Computed values

- Co3MoRu3Ti (P4mm), at 2 GPa: PET-MAD-S 1.6 (machine-learned potential) mean atomic volume 12.6 Å³ per atom
- NbO3Sr (Pm-3m), on the lattice of SrTiO3: LDA electronic density of states near the Fermi level (within about 0.2 eV) 0.202 states/eV per atom